We ran r²SCAN-D4//ωB97X-D3(BJ) on the gas-phase silylation reaction Zr(N(CH3)2)4 + SiH4 → Zr(N(CH3)2)3(SiH3) + HN(CH3)2 (remark: not checked against measurements) and found that its activation enthalpy at 298 K (from separated reactants, singlet path) is 90.1 kJ/mol. We ran PBE0-D3(BJ)//ωB97X-D3(BJ) on the gas-phase ligand exchange SiH3N(CH3)2 + Ga(CH3)3 → SiH2(CH3)(N(CH3)2) + GaH(CH3)2 (remark: not checked against measurements) and found that its activation enthalpy at 298 K (from separated reactants, singlet path) is 61.9 kJ/mol.